C10H2F4O2Te [No. 2] | HSEsol (remark: doubtful) | directional harmonic mean hole mass ⟨1/mh*⟩⁻¹ 5.781 m0
C6NH6Br3 [No. 11] | vdW-DF-cx (remark: doubtful) | directional harmonic mean hole mass ⟨1/mh*⟩⁻¹ 2.078 m0
CuGaSi2O6 [No. 146], external pressure of 20 GPa | HSE06 (remark: doubtful) | directional harmonic mean hole mass ⟨1/mh*⟩⁻¹ 3.923 m0
ordered Mg0.5Zn0.5O [No. 122], +1.5% equibiaxial strain in (001) | r²SCAN-L | directional harmonic mean hole mass ⟨1/mh*⟩⁻¹ 1.032 m0